Task: estimate the r2SCAN meta-GGA result for GaPSe2S2 [#14].
Answer: magnetic moment per atom 0.00 Bohr magnetons per atom

Q: What does anisotropic Eliashberg theory in r2SCAN give for Sc2Pt3Ga5 [#36]?
A: The Tc within anisotropic Migdal-Eliashberg theory at the r2SCAN level is 1.3 K.

Q: What does r2SCAN meta-GGA give for La10Bi8O27 [#1]?
A: The static dielectric constant ε_0 is 18.9.

Q: What does r2SCAN+rVV10, for the best-conducting or the mean polarisation give for Ag2CuSbTe4 [#121] (remark: above a zero of ε1 at 0.67 eV that is too damped to count)?
A: The lowest plasmon energy for the electric field along the most conductive direction or averaged over directions is 13.95 eV.

Q: What does r2SCANh give for Y2HgO4 [#12]?
A: The magnetic moment per atom is 0.00 Bohr magnetons per atom.

Q: What does r2SCAN+rVV10, at 300 K with vibrations give for InSCl [#14]?
A: The r2SCAN volume at 300 K including vibrational effects is 24.99 A^3/atom.

Q: What does r2SCAN meta-GGA give for Fe2Ni7 (0001) [#162]?
A: The specific surface energy is 2.00 J/m².

Q: What does r2SCAN meta-GGA give for ordered Ga0.75Al0.25P [#121]?
A: The average volume per atom is 20.3 A^3/atom.